First-principles data

crystalline Nb3Al on amorphous Al2O3 with 7 O/nm² between them by DFT (r2SCAN) (remark: a learned potential made the glass; this method failed its lab check) → effective work function 4.168 eV
GeBi2Te4/Bi2Te2Se heterobilayer by r2SCAN+rVV10 with HSE06 band edges (remark: this method failed a lab check: barrier for holes) → valence band discontinuity ΔEv (positive if higher in Bi2Te2Se) -0.286 eV
Pm-3m TbHg(111) on R-3m Bi2Te3(0001) by r2SCAN+rVV10 (remark: this method failed a lab check: work of separation) → ideal work of separation 2.18 J/m²
LaBO3 (011)/Ba3P2O8 (0001) heterojunction by r2SCAN+rVV10 with HSE06 band edges → valence band discontinuity ΔEv (positive if higher in LaBO3) -0.04 eV, conduction band discontinuity ΔEc (positive if higher in LaBO3) -0.36 eV
Pnma CaH2(001) on I4/mmm Bi2O2Te(112) by r2SCAN+rVV10 with HSE06 band edges → valence band discontinuity ΔEv (positive if higher in CaH2) -1.52 eV
crystalline Al3Ta on an a-Al2O3 substrate, with 7 O/nm² at the interface by r2SCAN with HSE06 band edges (remark: a learned potential made the glass; doubtful) → Schottky barrier height for holes 4.883 eV
Zr3Si2 in contact with Ge (110) by r2SCAN with HSE06 band edges → Schottky barrier height for electrons 0.57 eV, Schottky barrier height for holes 0.08 eV
NiSi2(001)/Si(001), F interstitial at the interface, 1.69·10¹⁴ at./cm² by DFT (r2SCAN) (remark: another sort of site lies lower; an idealized interface; this method failed its lab check) → energy of the interstitial configuration in the interior of silicon, measured from the primary interface site 1.08 eV, energy difference, interfacial interstitial minus principal interface site 0.00 eV, substitutional site energy on the Ni site at the interface, relative to the main interface site 0.01 eV, energy change on moving from the main interface site to an interstitial site in the interior of NiSi2 2.34 eV, energy at the Si site in bulk NiSi2 relative to the main interface site 1.35 eV
ScNiSb (100)/orthorhombic perovskite BaTiO3 (100) heterojunction by r2SCAN+rVV10 with HSE06 band edges → valence band discontinuity ΔEv (positive if higher in ScNiSb) 3.37 eV, conduction band discontinuity ΔEc (positive if higher in ScNiSb) 0.22 eV
TaTe2 (20-1)/LaInO3 (110) by r2SCAN+rVV10 with HSE06 band edges (remark: this method failed a lab check: a barrier's change between two metals on one substrate) → Schottky barrier height for electrons 1.68 eV, Schottky barrier height for holes 2.67 eV
Zn0.0625Cd0.9375S0.125Se0.5625Te0.3125/Zn0.625Mg0.375Se0.375Te0.625, coherently strained to (110)-oriented GaSb by HSE06 + spin-orbit coupling → conduction band discontinuity ΔEc (positive if higher in Zn0.625Mg0.375Se0.375Te0.625) 0.810 eV, valence band discontinuity ΔEv (positive if higher in Zn0.0625Cd0.9375S0.125Se0.5625Te0.3125) 0.081 eV, theoretical band gap Eg of Zn0.0625Cd0.9375S0.125Se0.5625Te0.3125 1.146 eV, theoretical band gap Eg of Zn0.625Mg0.375Se0.375Te0.625 2.037 eV
YSb in contact with 3C-SiC (110) by r2SCAN with HSE06 band edges (remark: this method failed its lab check) → Schottky barrier height for electrons 0.61 eV, Schottky barrier height for holes 1.61 eV
Fm-3m NaI(100) on R-3 Y6WO12(11-20) by r2SCAN+rVV10 with HSE06 band edges → valence band discontinuity ΔEv (positive if higher in NaI) 0.51 eV, conduction band discontinuity ΔEc (positive if higher in NaI) 0.56 eV
HfSiS (001)/MgTe2 (100) interface by r2SCAN+rVV10 → closest atomic contact across the interface 3.08 Å, interfacial dipole energy 0.31 eV
B in place of Si at the interface of NiSi2(110) on Si(110), 1.59×10¹⁴ per cm² by hybrid DFT (HSE06) (remark: a nearly equal site gives another shift; an idealized interface; the same calculation in r2SCAN failed its lab check) → Schottky barrier height change for electrons relative to the clean interface 0.43 eV
ZnTe (100)/CdSnP2 (100) heterojunction, coincidence cell 3 by r2SCAN+rVV10 (remark: not checked against measurements) → valence band discontinuity ΔEv (positive if higher in ZnTe) 0.53 eV, conduction band discontinuity ΔEc (positive if higher in ZnTe) 1.28 eV
film of a-Lu0.7Hf0.3O1.65 on 4H-SiC by DFT (r2SCAN) (remark: a learned potential made the glass) → density of the dielectric 9.169 g/cm3, high-frequency dielectric constant of the insulator 3.790
R-3m SnSb2Te4(0001) on F-43m AlP(110) by r2SCAN+rVV10 → ideal work of separation 0.33 J/m², closest atomic contact across the interface 2.89 Å, interfacial dipole energy -0.62 eV
Zn0.1875Cd0.8125Se/InP on InP(110) by HSE06 + spin-orbit coupling (remark: this method failed a lab check: barrier for electrons) → conduction band discontinuity ΔEc (positive if higher in InP) 0.212 eV
AgTaO3/KNbO3, coherently strained to (001)-oriented KNbO3 by a dielectric-dependent hybrid + spin-orbit coupling (remark: this method failed a lab check: barrier for electrons) → conduction band discontinuity ΔEc (positive if higher in KNbO3) -0.818 eV
AlGaAs2 (112) [zincblende (110)]/CdTe (110) heterojunction by r2SCAN+rVV10 with HSE06 band edges → valence band discontinuity ΔEv (positive if higher in AlGaAs2) 0.19 eV, conduction band discontinuity ΔEc (positive if higher in AlGaAs2) 0.65 eV
cubic CdS (110)/AlGaAs2 (100) [zincblende (110)] heterojunction, coincidence cell 3 by r2SCAN+rVV10 with HSE06 band edges (remark: this method missed its lab check) → valence band discontinuity ΔEv (positive if higher in CdS) -1.25 eV, conduction band discontinuity ΔEc (positive if higher in CdS) -0.89 eV
Ge on (110) Si with In substitution for either Ge or Si at the interface, 1.59·10¹⁴ at./cm² by DFT (r2SCAN) → substitutional impurity energy in the bulk of the silicon, referenced to the principal interfacial site 0.40 eV, energy on the substitutional site in the fifth atomic layer of Si relative to the main interface site 0.39 eV, substitutional impurity energy in the third atomic plane of silicon, referenced to the principal interface site 0.34 eV, energy for Si-site substitution in the second atomic layer of Si with respect to the main interfacial site 0.33 eV, energy with respect to the main interfacial site when replacing Si in the first atomic layer of silicon 0.23 eV, energy with respect to the main interfacial site when replacing Ge in the first atomic layer of germanium 0.07 eV
In substituting for Si at the ZrSi(001)/Si(111) interface, 1.95·10¹⁴ at./cm² by DFT (r2SCAN) (remark: an idealized interface; this method failed its lab check) → Schottky barrier height change for electrons relative to the clean interface 0.33 eV